{"compound": "trigonal TaMoS₂Se₂", "space_group": "P3m1", "system": "neutral S monovacancy (next to 3 Mo), calculated in a cell of 24 atoms", "method": "PBE+D3(BJ)", "density of states within about 0.4 eV of the Fermi level [states/eV per atom]": 0.453}
{"compound": "hexagonal niobium tungsten sulfide (NbWS₄)", "space_group": "P6̄m2", "system": "vanadium at the Nb position, 1-in-4 replacement", "method": "PBE+D3(BJ)", "remark": "doubtful", "net spin moment of the cell [μB]": 1.631}
{"compound": "hexagonal ordered WS₀.₅Se₁.₅", "space_group": "P6̄m2", "system": "Te at the Se position (site 3 of 3), 1-in-18 replacement", "method": "r2SCAN+D3(BJ)", "lattice constant a [Å]": 3.273, "lattice constant c [Å]": 25.98, "mean distance from the doped site to its 3 nearest neighbours [Å]": 2.698, "change in volume per atom [%]": 1.153}
{"compound": "NbSi2", "space_group": "P3212", "system": "neutral O interstitial, 27-atom cell, Nb-rich", "method": "SevenNet-l3i5 (machine-learned potential)", "defect formation energy [eV]": 0.34}
{"compound": "orthorhombic Sc₃SN₂", "space_group": "Immm", "method": "DFT-PBE", "mean distance from N to its 6 nearest neighbours [Å]": 2.331}
{"compound": "NaBi3", "space_group": "P63/mmc", "system": "(0001) surface, 5.6 Å film", "method": "PBE+D3(BJ)", "remark": "doubtful: it includes the strain energy of another functional's geometry", "surface energy [J/m²]": 0.49}
{"compound": "monoclinic YTh₃P₇Cl", "space_group": "Pm", "system": "intermediate pair", "method": "SevenNet-0 (machine-learned potential)", "interaction energy of the pair (negative for attraction) [eV]": -0.130}
{"compound": "intermetallic Rh₂Al₉", "system": "(001)-oriented film, thickness of about 9 Å, with substitution of the outermost Al by Ni", "method": "DFT-PBEsol", "remark": "doubtful", "density of states within about 0.2 eV of the Fermi level [states/eV per atom]": 0.514}
{"compound": "Ge3Si7", "space_group": "Cm", "method": "DFT-PBE", "lattice constant a [Å]": 6.786, "lattice constant b [Å]": 19.60, "lattice constant c [Å]": 3.919}
{"compound": "zinc blende CdO", "system": "(110) facet, 7.3 Å thick film", "method": "r2SCAN+D4", "ionization potential [eV]": 5.92}
{"compound": "SnSSe", "system": "neutral Sn monovacancy (next to 2 S and 4 Se) in a sheet, calculated in a cell of 27 atoms", "method": "DFT-PBEsol", "remark": "doubtful", "electron affinity [eV]": 5.06}
{"compound": "monoclinic SiGeCOS", "space_group": "Cc", "method": "DFT-PBE", "energy of mixing from Ge2COS and Si2COS in the Cc structure [meV/atom]": 10.84}